Calculated properties

cubic TmMg(100) on top of hexagonal indium(III) selenide (10-10); r2SCAN+rVV10 with HSE06 band edges (remark: this method failed a lab check: a barrier's change between two metals on one substrate; 4f levels left out); barrier height Φ_Bn 0.168 eV; barrier height Φ_Bp 1.70 eV
trigonal platinum diselenide (0001) on top of cubic boron phosphide (111)B; r2SCAN+rVV10 with HSE06 band edges (remark: this method failed a lab check: a barrier's change between two metals on one substrate); barrier height Φ_Bn 1.14 eV; barrier height Φ_Bp 0.815 eV